BaSb₃ in C2/m
functional: r2SCAN meta-GGA
nuclear quadrupole coupling constant (NQCC) of ¹²¹Sb: 19.49 mm/s